ordered Mg₀.₂₅Zn₀.₇₅Te (P-43m) by r2SCAN+D3(BJ) (remark: doubtful: it includes the strain energy of another functional's geometry) -> mixing energy relative to ZnTe and MgTe in the F-43m structure 15.55 meV/atom